[rev-vdW-DF2] hydroxylated α-cristobalite SiO₂(101) (single silanols, 4.9 OH/nm²), band of the symmetric N-C stretch of CH3 bonded to N (mixed with the rock of CH3 bonded to N; 2 modes per cell) at the reacting site after the step O-H* + HfCp(NMe2)3 → O-Hf(C5H5)(NMe2)2* + HNMe2, A_cell = 1.6 nm² (remark: such values missed their lab check in r2SCAN+rVV10; the product may have lower forms): intensity-weighted band center in the harmonic approximation = 921 cm^-1
[rev-vdW-DF2] clean Si(001)-2×1, band of the Si-H stretch of SiH bonded to three Si (one mode per cell) at the reacting site after the step BH3(g) → BH2* + H* (at the two atoms of one dimer (bare Si and bare Si)), 2.4 nm² cell (remark: the product may have lower forms): harmonic normal-mode frequency = 2053 cm^-1